We ran LAK on r2SCAN geometries on an O atom (bonded to 3 In and 1 Zn; 3.70 Å from the defect) at interstitial H (charge -1; as a hydroxyl; nearest metals In at 2.5 Å, In at 2.7 Å, In at 2.8 Å, In at 2.8 Å and In at 3.1 Å) in amorphous In-Zn mixed oxide with a molar In-to-Zn ratio of 1:1 (remark: such values missed their lab check; a learned potential made the glass; it may ionize in a larger cell; metals trap two of the electrons, and in HSE06 such forms are almost never as stable as charge +1) and found that its oxygen-17 quadrupolar coupling C_Q is 2.76 MHz. When the product complex of the gas-phase ligand exchange Ta((CH3)3CN)(N(CH3)2)3 + Al(CH3)3 → Ta((CH3)3CN)(N(CH3)2)2(CH3) + Al(N(CH3)2)(CH3)2 (multiplicity: singlet) is calculated with ωB97X-D3(BJ), the interatomic distance R(Ta-N) for the bond cleaved during the reaction is 2.27 angstrom, the Mayer bond order (MBO) of the Ta–N bond cleaved during the reaction is 0.51, the interatomic distance R(Al-C) for the bond cleaved during the reaction is 4.67 angstrom, the Mayer bond order (MBO) of the Al–C bond cleaved during the reaction is 0.00, the distance between the Ta and C atoms that become bonded in the reaction is 2.22 angstrom and the Ta–C Mayer BO (bond made in the reaction) is 1.08. When Al on Si's site next to F on O's site in α-quartz SiO2 (P3221) (in its lowest form at each charge) is calculated with HSEsol (remark: not checked against measurements), the lowest eigenvalue of the elastic dipole tensor in charge state 0 (positive for lattice expansion) is 0.5 eV, the intermediate principal elastic dipole component, charge 0 (sign convention: positive = expansive) is 1.5 eV and the elastic dipole tensor, max. principal value (q = 0, > 0 for expansion) is 3.3 eV. When substitutional Pt in cubic diamond (carbon) (minimum-energy configuration at every charge state) is calculated with HSE06, the lowest diagonal component of the elastic dipole tensor in its principal axes, for charge state +1 and a Fermi level at the valence band edge (positive if it swells the crystal) is 35.6 eV, the intermediate principal value of the elastic dipole tensor (positive = expansive) for charge state +1, Fermi level at the VBM is 35.6 eV and the largest principal elastic dipole component, q = +1, Fermi level referenced to and set at the VBM (positive sign for lattice dilation) is 48.8 eV. When the AlClI2* → AlClI* + I* step on the (001) face of Al/Cu-terminated η2-CuAl, indexed with b < c < a is calculated with rev-vdW-DF2 (remark: this method missed its lab check), the E_TS − E_IS, with the adsorbed reactant as initial state is 0.37 eV and the saddle-point energy with respect to the gaseous reactant is -2.07 eV. We ran HSE06 on La on Hf's site in HfZrO4 (Cmmm) (remark: less sure for a partly filled d or f shell; the host's gap may be too narrow; not checked against measurements) and found that its charge-state transition level (+1/−1) referenced to the VBM is 0.65 eV and its charge-state transition level (+1/−1) under the CBM is 4.71 eV. When Fe-on-In substitutional defect near the amorphous HfO2/amorphous In3GaZn2O8 heterointerface (a-In3GaZn2O8 side, 0.7 Å from interface 2, site with 6 O nearest neighbors) is calculated with TASK (remark: one site in one model; one charge is only metastable; the glass itself may hold the carrier), the thermodynamic transition level ε(0/-1) relative to the valence band maximum of amorphous In3GaZn2O8 is 2.37 eV. We ran r²SCAN on interstitial Zn at the core of the pure-edge Lomer dislocation with As core atoms in gallium(III) arsenide (GaAs) (F-43m) (Burgers vector 1/2⟨110⟩, line along ⟨110⟩, glide plane (001), core structure: 5/7 ring, one defect per 16.0 Å of line) (remark: this method missed its lab check in Si; may be much too strong, as the cell's other dislocations add to the shear; the crystal between the cell's cores is strongly sheared) and found that its dislocation binding energy of the defect with charge 0, positive if attractive is 1.41 eV. When a Cl atom (bonded to Si; accepting 2 H bonds from O; Cl-Si 2.39 Å) of intact adsorbed SiH2Cl2 on hydroxylated MgO(111), with 13.1 bridging OH per nm² (coverage 1.09 per nm²) is calculated with HSE06 ΔSCF on r2SCAN+rVV10 geometries (remark: not checked against measurements; at best metastable, as a reacted form is lower; a bond of the surface opens), the Cl 2p3/2 XPS chemical shift referenced to the Cl atom bonded to Si in the free SiH2Cl2 molecule is -5.48 eV. We ran PBEsol on r2SCAN geometries on Fe diffusing by the vacancy mechanism in tungsten carbide (WC) (P-6m2) (substitutional on the W site, paired with V_W) (remark: not checked against measurements) and found that its solute–vacancy binding energy (positive = attractive) is 0.03 eV. When the complex formed by Mg substituting for Si and an interstitial F atom in 4H-silicon carbide (at the h site of Si, total magnetic moment 1 μ_B for q = -2 and 0 μ_B for q = -3) is calculated with HSE06 (remark: one charge is never the lowest (negative U); the pair isn't bound at some charges; such barriers missed their lab check, and real ones can be far lower), the E_b,n (classical, CC diagram, q = -2 before capture) is 0.03 eV, the electron capture barrier from Marcus theory (initial charge state -2) is 0.05 eV and the E_b (Marcus), hole capture, q = -3 is 0.81 eV. We ran r2SCAN+rVV10 on the ligand transfer O* + PCl3 → O-PCl2* + Cl*, which hands Cl to a top Zr atom (originally bonded to 6 O) on m-ZrO2(-111), clean surface (A = 1.33 nm² per surface cell) (remark: not checked against measurements; a higher saddle may lie on the way; a lower path may exist; other bonds change too; the saddle may be that of another motion) and found that its energy barrier referenced to an intermediate is 1.31 eV, its energy of the TS referenced to the separated reactants is 0.21 eV, its reverse activation barrier relative to an intermediate is 3.29 eV and its overall barrier (largest rise from any state to a later one) is 1.31 eV.